Calculated properties

Compound & Symmetry & System & Theory & Remark & Result \\
\hline
surface dissociation step H₂(ad) → 2 H(ad) on iridium(211) with a pre-existing hydrogen coverage of 9.1 atoms per nm² & - & surface cell area 1.09 nm² & optB88-vdW//rev-vdW-DF2 & the same calculation in rev-vdW-DF2 missed its lab check on clean surfaces' barriers; a stray imaginary mode, so a lower structure may lie near; the saddle is mainly another motion than the bond's breaking; the clean surface's value is doubtful & coverage-induced shift of the transition-state energy from its clean-surface value, both relative to the gas phase 0.00 eV \\
β-Si3N4(0001) with 6.0 NH2 and 6.0 NH per nm² & - & etch step (*N)2(*NH)SiF + HF(g) + NH3(g) → (*N)(*NH)SiF2 + *NH + NH3(g) (HF breaking the Si-N back bond (to *N), with NH3 as the proton's relay), 1.50 nm² cell & r2SCAN+rVV10 & - & ZPVE correction to ΔE_rxn (separated products relative to separated reactants) 0.12 eV \\
α-quartz SiO2(0001) with 9.7 geminal silanols per nm² & - & ordered monolayer of the aminosilane C22H49NSi (O-H* + R-SiMe2(NMe2) → O-SiMe2R* + HNMe2, R = octadecyl), 3.25 molecules per nm², 2 per cell & optB88-vdW on rev-vdW-DF2 geometries & this kind of calculation missed its lab check; such changes were mostly too negative & coating-induced work function change Δφ from the vacuum level shift under flat-band conditions -1.39 eV \\
otherwise clean Si(001)-2×1, with its top layer of Ge & - & reaction CH2* → CH* + H* (decomposition of an adsorbed fragment; the group's H moves to a surface Ge atom that is two bonds from its site) bridging the two atoms of one dimer (Ge and Ge), 2.36 nm² cell & r2SCAN+rVV10 & its k-points omit Γ, so the gap may be too wide & ε_HOMO of the starting slab relative to the vacuum level -5.06 eV; slab LUMO energy relative to vacuum before the reaction step -4.35 eV \\
thermal ALD of CoSi₂ on Co/Si-terminated CoSi₂(110) using CoCl₂(tmeda) followed by SiH₂Cl₂ & - & doses: 10 Pa for 2 s then 100 Pa for 10 s, with 5 s purges, tmeda: tetramethylethylenediamine & a mean-field microkinetic model on optB88-vdW//rev-vdW-DF2 (worse than guessing on published processes) & this model missed its lab check; growth from the precursor alone may be false; the model has no sink for the precursor's carbon, so any that stays limits growth; some by-products' volatility is assumed; saturation is unsure, as dense layers rebuild the surface; self-limited growth; the amount may depend on the film's assumed reach & net GPC (Co, 300 °C) 18 atoms/nm²; net GPC (Si, 300 °C) 35 atoms/nm²; net GPC (Co, 400 °C) 25 atoms/nm²; net GPC (Si, 400 °C) 50 atoms/nm² \\
HfZrO₄ (HZO) & P2₁, monoclinic & Mn incorporated on the Zr sublattice (Mn_Zr), alloy with ordered site occupancies & DFT-HSE06 & this method missed its lab check on levels & luminescence band width at 300 K for capture of an electron by the defect with charge -1 0.82 eV \\
TaSi₂ (tantalum disilicide) & P6₂22, hexagonal & C40 structure, (11-20)[0001] shear, all other stress components relaxed & DFT-PBEsol & - & shear force per unit deformed area at 19.1% shear strain 21.4 GPa; shear force per unit deformed area at 20.1% shear strain 21.5 GPa; shear force per unit deformed area at 20.5% shear strain 21.3 GPa; shear force per unit deformed area at 21% shear strain 20.6 GPa; shear force per unit deformed area at 24.5% shear strain 9.18 GPa \\
pristine (0001) facet of hexagonal-phase La₂O₃ & - & B atom (in B2H6; bonded to 3 H, and to O of the surface) of reacted B2H6 (rearranged), 0.83 nm⁻² coverage & HSE06 ΔSCF on r2SCAN+rVV10 geometries & not checked against measurements; other products may be lower; a little less sure, as it converged slowly & B 1s core-level shift with respect to B bound to 4 H and another B in gaseous B₂H₆ -2.22 eV \\